Simulation summary

DD-r2SCAN + one-dimensional multiphonon theory with HSE06 coupling gives O on N's site next to a vacancy of N in wurtzite GaN in P63mc (net spin 1 μB at charge +1 and 0 μB at charge 0) (remark: such values missed their lab check badly, and real capture can be far faster) a direct nonradiative multiphonon electron capture cross section at T = 300 K, initial charge state +1 of 2.2e-14 cm².

DD-r2SCAN + one-dimensional multiphonon theory with HSE06 coupling predicts that C on O's site next to a vacancy of O in β-Ga2O3 in C2/m (on the O site with 3 Ga neighbours at a mean 1.91 Å and the O site with 4 Ga neighbours at a mean 2.01 Å, net spin 1 μB at charge +1 and 0 μB at charge 0, in a metastable form at charge 0) (remark: one charge is never the lowest (negative U); other routes probably dominate; such values missed their lab check badly, and real capture can be far faster) has a direct nonradiative multiphonon electron capture cross section at T = 300 K, initial charge state +1 of 3.4e-15 cm².

HISS + one-dimensional multiphonon theory with HSE06 coupling predicts that Zn incorporated on the Sn sublattice in rutile tin dioxide in P42/mnm (overall spin moment 1 μB when the defect charge is -1, 0 μB when it is -2) (remark: other routes probably dominate; depends on where the coupling is taken; such values missed their lab check badly, and real capture can be far faster) has a direct nonradiative multiphonon electron capture cross section at T = 300 K, initial charge state -1 of 5.6e-22 cm².

r2SCAN + one-dimensional multiphonon theory with HSE06 coupling gives N incorporated on the O sublattice neighboring Sn incorporated on the Ga sublattice in InGaZnO4 (IGZO) in P2/m (ordered cation arrangement, O site bonded to 2 Ga and 2 Zn at 2.03 Å on average, net magnetization 1 μB (q = +3), 0 μB (q = +2)) (remark: one charge is never the lowest (negative U); the pair isn't bound at some charges; one charge would lose its carrier to a band; other routes probably dominate; such values missed their lab check badly, and real capture can be far faster) a direct nonradiative multiphonon electron capture cross section at T = 300 K, initial charge state +3 of 2.8e-16 cm².